- B3 aluminum phosphide, Br substitutional on P (BrP): r2SCAN meta-GGA d_min(Br–Al), q = 0 2.62 Å, bromine displacement from the lattice site in the 0 charge state 0.03 Å
- C substituting for Si, plus added H, near the SiO2/4H-SiC(11-20) interface, distance 2.3 Å from interface 1 into 4H-SiC: r2SCAN meta-GGA (remark: one site in one model; not checked against measurements) dissociation energy for release of a free H atom, defect charge q = 0 in both initial and final states 2.03 eV, binding energy with respect to free atomic hydrogen for a mid-gap Fermi level in 4H-SiC (positive means favourable) 2.03 eV, BE w.r.t. free H atom (positive = bound, EF at 4H-SiC CB edge) 2.27 eV
- otherwise hydrogen-terminated 4H-SiC(11-20) surface, reaction CH3* + H* → CH2* + H2(g) (elimination from an adsorbed fragment; the group's H leaves with the other site's H) at two bonded surface atoms (Si-CH3 and C-H), 1.07 nm² supercell: r2SCAN+rVV10 (remark: the path's product lies well above the lowest) zero-point energy correction to ΔE, products separated -0.40 eV
- a 6-atom Pd cluster on β-Si3N4(10-10) with 4.5 NH2 and 4.5 NH per nm², lowest form found, unreacted with the surface: r2SCAN+rVV10 (remark: this method missed its lab check; may include a change of the surface itself; an atom lies within the surface) binding energy per atom relative to isolated adatoms (positive = bound) 0.96 eV, binding energy of one atom to the rest of the adsorbed cluster, relative to an isolated adatom (positive if bound) 1.15 eV
- wurtzite GaN in P63mc, Ca on Ga's site next to a vacancy of Ga, net spin 2 μB at charge +2 and 1 μB at charge +1: DD-r2SCAN + one-dimensional multiphonon theory with HSE06 coupling (remark: the same atoms are lower as another defect; the carrier changes its orbital on the way; such values missed their lab check badly, and real capture can be far faster) hole capture cross section by direct multiphonon emission at room temperature for the defect in charge state +1 5.2e-17 cm²
- monoclinic zirconia in P21/c, Cr substitutional on Zr (CrZr), charge 0, spin 1, about C1 symmetry, nucleus: Zr with 7 O at 2.06 to 2.28 Å, 3.27 Å from the atom with the most spin: PBEsol on HSE06 geometries (remark: hardly checked against measurements for such a metal; the isotropic part lacks core polarization) ⁹¹Zr anisotropic hyperfine coupling constant b (A∥ = a + 2b) -0.63 MHz
- Ge–O bond cleavage in the germanium silicate cluster model GeF3–OSi(OH)3 by aqueous H2O2 with the reagent's O–O bond left intact, 3 extra explicit H2O, [etchant] = 1 M, associative alternative to the lowest pathway found: r2SCAN-D4/SMD//B3LYP-D4 (remark: this method missed its lab check; rough, as a constrained structure stands in for a saddle) activation free energy at 25 °C (largest rise from the reactants or any earlier minimum) 40.9 kJ/mol
- Pbcn TiO2 (100) slab model (α-PbO2 prototype, 6 cation layers, no substrate), Miller indices referred to a 4.5 × 5.5 × 4.9 Å cell, 1 HF adsorbed per 27 Å² surface cell on each side: one-shot HSE06 on r2SCAN+rVV10 orbitals and geometries (remark: not checked against measurements; sensitive to the arrangement of H) ionisation potential shift relative to the clean slab (measured from the bulk valence band maximum, averaged over the two faces) 0.15 eV
- polar orthorhombic ZrO2 (space group 29) with cation-site Sr at 6.25% and compensating O vacancies on 3.12% of the O sublattice, (111) thin film, 0% epitaxial strain, one Zr30Sr2O62 SQS supercell, lowest unconstrained path found for ferroelectric switching of 32 f.u.: HSE06 on r2SCAN+rVV10 geometries calculated energy band gap (at the transition state) 5.16 eV
- bare wurtzite ZnO(10-10), reaction H2 → H* + H* (dissociative adsorption), 1.34 nm² cell: HSE06-D3(BJ)//r2SCAN+rVV10 (remark: not checked against measurements) pre-reaction adsorption energy (negative = energetically favorable) -0.20 eV, reaction energy from separated reactants to product at the most stable site found -0.68 eV
- zinc-blende CdTe in F-43m, C on Cd's site: r2SCAN+rVV10 with HSE06 band edges minimum stable charge state 0.00 e
- bare (100)-oriented silicon surface with asymmetric dimers in a primitive (2×2) pattern, C atom (in C4H10N; bonded to 3 H and C; one of 2 alike) of reacted SiH2(NEt2)2 (split into C4H12NSi (on Si) and C4H10N (on Si)), surface coverage 0.42 nm⁻²: PBEsol ΔSCF on r2SCAN+rVV10 geometries (remark: not checked against measurements; other products may be lower) C 1s BE shift relative to C bonded to 3 H and C in isolated gas-phase BDEAS -0.76 eV
- Pbcn-phase HfO2:Sr, 3.12% cation-site substitution, 1.56% compensating V_O and 1.56% uncompensated V_O on the O sublattice, relaxed lattice parameters and positions (zero stress), one Hf31SrO62 SQS, no configurational averaging: r2SCAN+rVV10 mean qB(Sr) 1.59 e, mean qB(Hf) 2.69 e, mean qB(O) -1.37 e
- Ge(111) surface with each topmost Ge atom bonded to one H atom, etch step (*Ge)GeH3 + HF(g) + H2O(g) → *GeH + GeH3F(g) + H2O(g) (HF breaking the last Ge-Ge back bond, with H2O as the proton's relay), 1.25 nm² surface cell: r2SCAN+rVV10 (remark: this method missed its lab check on barriers) activation barrier relative to the adsorbed reactants 1.58 eV, energy of the transition state with respect to the infinitely separated reactants 0.84 eV, reverse activation barrier with respect to the adsorbed final state 1.23 eV
- gas-phase reaction GaMe2(iPr) → GaHMe2 + propene: transition-state theory on PBE0-D3(BJ) (remark: not checked against measurements) log10 k∞ (s⁻¹) at 300 °C -0.4, log10 k∞ (s⁻¹) at 400 °C 1.6
- non-crystalline SiO2 layer over a non-crystalline InGaZnO4 underlayer, added O atom (bonded to 1 O at 1.43 Å and 1 Si at 1.65 Å with an angle of 107°; 1.6 Å into the amorphous SiO2 from the interface) at interstitial O (charge 0; 1.6 Å into the amorphous SiO2 from the interface) in a stack: HSE06 hybrid DFT (remark: one small model of the interface) q_IAO(O) in the ground state -0.47 e